| Formula | Space group | Case | Method | Remark | Result |
|---|---|---|---|---|---|
| W(110) with 5.3 Cl per nm² on its terrace | - | etch step *WO2 + *Cl → WO2Cl(g) (the W is an adatom, and takes Cl from the terrace), 1.13 nm² cell | rev-vdW-DF2//r2SCAN+rVV10 | not checked against measurements; the open-shell product is less sure | reaction energy including product desorption 5.08 eV; desorption energy of the volatile product 4.83 eV; desorption energy of the gas-phase product from its most stable adsorbed configuration found 5.18 eV |
| low-density amorphous structure of InGaZnO4 at 5.24 grams per cubic centimetre | - | O atom (bonded to 1 In and 3 Zn; 3.43 Å from the defect) at an O vacancy (charge 0; the missing O was bonded to 2 In and 2 Zn; nearest metals In at 1.5 Å, Zn at 2.3 Å, In at 2.3 Å, Zn at 3.3 Å and Ga at 3.4 Å) | HSE06 on r2SCAN geometries | such values missed their lab check; a learned potential made the glass | C_Q(¹⁷O) 3.74 MHz |
| gaseous CrBr⁻ | - | septet, anion of: chromium monobromide | B2GP-PLYP-D3(BJ)//ωB97X-D3(BJ) | the quintet is spin-contaminated, so the true gap may differ much; a ground state's spin is unsure | Eel(quintet) − Eel(septet) 0.20 eV |
| (100)-(2×1) Si0.5Ge0.5 with one F on each dimer atom | - | etch step (*Ge)(*GeF)(*Si)SiF + F(g) → (*Ge)(*Si)SiF2 + *GeF• (F• breaking the Si-Ge dimer bond, from the Si side), 1.22 nm² cell, Si site starting with bonds of 1.59 Å to F, 2.36 Å to another Si, and 2.39 and 2.47 Å to Ge | r2SCAN+rVV10 | one random arrangement of the alloy | equilibrium length of the newly formed Si-F bond in the optimized product structure 1.60 angstrom |
| Co | P63/mmc | randomly placed interstitial N atoms, 6.2 per 100 lattice sites, begun with parallel moments | r2SCAN on PBEsol geometries | this functional tends to overestimate metals' moments | g(EF), electronic density of states per atom at the Fermi level 0.77 states/(eV atom) |
| cod adsorbed on Cu(111) | - | cod: 1,5-cyclooctadiene | rev-vdW-DF2 | - | max. C-C bond length (adsorbate) 1.54 angstrom |
| reaction Mo((CH3)3CN)2(N(CH3)2)2* → Mo((CH3)3CN)2(N(CH3)2)* + N(CH3)2* on Mo(110) | - | - | RPBE//rev-vdW-DF2 | this method puts whole depositions too far uphill | reaction energy with each species adsorbed separately -1.15 eV |
| a 6-atom Ir cluster on monolayer WS2 | - | lowest form found, unreacted with the surface | HSE06+D3(BJ)//r2SCAN+rVV10 | the same calculation in r2SCAN+rVV10 missed its lab check; the program warned about an electronic state | average adatom–adatom binding energy per atom of the cluster, isolated-adatom reference (positive = attractive) 1.63 eV; per-atom atomisation energy of the adsorbed cluster into gas-phase atoms, leaving the clean slab 4.37 eV |
| amorphous Ta2O5 with 4.7 OH per nm² | - | reaction [C6H5N]H* + MoO2Cl2 → [C6H5N]MoOCl2(OH)* at a full inhibitor layer of aniline (bound by aniline + OH* → C6H6N* + H2O; 3.9 per nm²), 1.27 nm² cell | HSE06-D3(BJ)//r2SCAN+rVV10 | not checked against measurements; one patch of a glass that a learned potential made; the slab has a lower form | ETS relative to the separated reactants 0.67 eV; activation energy from the adsorbed state 1.34 eV; reaction energy from the separated reactants to the adsorbed products 0.40 eV |
| amorphous HfO2 on monolayer WSe2 | - | added F atom (bonded to 1 Hf at 1.91 Å; 1.3 Å into the amorphous HfO2 from the interface) at an O dangling bond (backed by one Hf) with F in place of the O (charge 0; 1.3 Å into the amorphous HfO2 from the interface) in a stack | HSE06 ΔSCF on HSE06+D3(BJ) geometries | atoms' shifts narrowly missed their lab check; one small model of the interface | core-level F 1s binding energy (from the valence band maximum of monolayer WSe2, calibrated to one measured line) 683.19 eV |
| an O vacancy in amorphous Ga-Zn oxide (Ga:Zn = 5:1) | - | mean over samples, Fermi level at the conduction band minimum, against ½O2 | HISS | a learned potential made the glass; not checked against measurements | combined formation (lowest) and long-range migration energy, E_f + Eb, in the +2 charge state 6.16 eV |
| gaseous Ca(OH)2 | - | name: dihydroxocalcium | ωB97X-D3(BJ) | - | Hirshfeld partial charge on calcium 0.90 e; Hirshfeld partial charge of each hydroxide ligand -0.45 e |
| tetragonal MoSi2 | No. 139 | Cu replacing Mo | RPBE + defect scattering theory | not checked against measurements; only the initial slope, as a whole at.% may add far less | direction-averaged residual resistivity per atomic percent in the dilute limit 111 μΩ cm per at.% |
| ScAl7N8 | Cm | interstitial H, an ordered alloy | DD-RSH-CAM | a lower state may be missing; this method missed its lab check | maximum stable charge state, q_max 1 e; minimum stable charge state -1 e |
| amorphous indium zinc oxide with an atomic In:Zn ratio of 2:1 | - | In atom (bonded to 5 O; to 6 O without the defect; 3.89 Å from the defect) at an O vacancy holding one H (charge +1; as H on metal; the missing O was bonded to 4 In; nearest metals In at 2.1 Å, In at 2.2 Å, In at 2.6 Å, In at 3.0 Å and In at 3.5 Å) | HSE06 on r2SCAN geometries | such values missed their lab check, which had only other elements; a learned potential made the glass | C_Q (e²qQ/h) of ¹¹⁵In 221 MHz |
| monoclinic (P21/c) HfO2 with Ta on 3.12% of the cation sites and N on 1.56% of the anion sites | - | stress-free, one quasi-random Hf31TaO63N cell | r2SCAN+rVV10 | - | calculated density 10.220 g/cm³; effective polar phonon wavenumber 347 cm-1 |